Simulation summary

DFT-r2SCAN gives a Zn atom (bonded to 4 O; to 5 O without the defect; 2.18 Å from the defect) at an O vacancy holding two H (charge +2; as one H on metal and a hydroxyl; the missing O was bonded to 1 In and 3 Zn; nearest metals Zn at 1.7 Å, Zn at 2.2 Å, Zn at 2.2 Å, In at 2.5 Å and Zn at 3.0 Å) in amorphous In-Ga-Zn oxide (In:Ga:Zn = 2:1:3) (remark: not checked against measurements; a learned potential made the glass; without the cell's charged background, about 0.2 eV higher per unit of positive charge; with the core hole its sign may differ) a Zn 1s binding energy shift without final-state effects, relative to the Zn average in the defect-free film of 0.63 eV and an initial-state zinc 1s core-electron binding energy minus that of the same atom without the defect of 0.55 eV.